OsZrB2 [Pnma] by r2SCAN -> bulk modulus 260 GPa
Cu2Ni2Co [P4/nmm] by r2SCAN (remark: the magnetic order is undecided) -> largest atomic moment 2.00 μB, magnetisation 0.67 T, size of the spin polarisation at Fermi level 56 %, lead of parallel spins over the best other order 0.0 meV per magnetic atom
Mn2LaCa3Ge2O12 [P-1] by r2SCAN -> density 5.41 g/cm³, energy above competing phases 56 meV/atom, cohesive energy 5.56 eV/atom, states at Fermi level 0.07 per eV per atom
Cs3Cd2VS6 [C2/c] by r2SCAN+rVV10 -> bulk modulus 17 GPa